Simulation summary

* ZrSeHI, sheet, two layers, parallel, Se over Zr: HLE17 calculated energy band gap 0.5 eV
* Co8NiPd (space group Pmmn), 2 + 2 superlattice: PBEsol (remark: doubtful: differences from other cells or methods may come from unequal k-meshes, smearings or other settings) magnetic moment 1.4 μ_B/atom
* Sr₄SeSTe₂ (space group Pmm2, orthorhombic): r2SCAN V/N 33 Å^3/atom
* orthorhombic HfBiSb (space group #28), superlattice period 2 + 2: PBEsol calculated energy band gap 0.0 eV
* MoWAg2CuAl3 (space group P4mm), 1 + 1 superlattice: HSE06 (remark: doubtful: the average over energy may be far from the value at the Fermi level itself, and can even change the other way) DOS near E$_{F}$ (about ±0.4 eV) 0.397 states/eV per atom
* C49 HfGe$_{2}$: vdW-DF3-opt2 calculated energy band gap 0.0 eV; vs measured: band gap 0 eV (a metal, no gap)
* cubic BaSrRuNbO$_{6}$ (space group #216), superlattice period 1 + 1: PBEsol+DMFT maximum PM-phase persistent d-shell moment 0.820 μ_B, largest unscreened (instantaneous) d-shell local moment 1.405 μ_B, mass enhancement m*/m 3.003
* orthorhombic Mo$_{2}$B$_{3}$ (space group #63): PBEsol V/N 9 Å^3/atom